Simulation summary

At the r2SCAN+rVV10 level, an α-In2Se3-type monolayer of Ga2Se3 (at -4% biaxial strain, uniform polarization reversal at fixed lattice, starting with the fourfold metal below and sixfold above, s is the path length over all atoms) (remark: not checked against measurements) shows an electrostatic potential offset of the upper vacuum from the lower vacuum at path coordinate s = 2.01 Å of -0.22 V and an electrostatic potential offset of the upper vacuum from the lower vacuum at path coordinate s = 2.23 Å of 0.00 V.